First-principles data

With optB88-vdW//rev-vdW-DF2, we obtain for SiI2N(C(CH3)(NCH3))(CH3) adsorbed on Ni/Si-terminated NiSi(010) (axes b < a < c) (remark: the same calculation in rev-vdW-DF2 missed its lab check) a ΔEf (references: CH4(g), NH3(g), SiH4(g), HI(g), H2(g)) of -0.29 eV.

With HISS, we obtain for one added water molecule (whole or as two hydroxyls) in amorphous In-Zn oxide (In:Zn = 1:3) (at a site beside a void where it rests at charge 0 as two hydroxyls, with O bonded to Zn at 2.05 Å, Zn at 2.10 Å, In at 2.15 Å, and O bonded to Zn at 2.04 Å, Zn at 2.08 Å, Zn at 2.10 Å, Fermi level at the conduction band minimum, against water vapour) (remark: a learned potential made the glass; not checked against measurements, and a related check on crystals missed; without dispersion; one site in one model) an E_form, charge state 0 of -0.82 eV.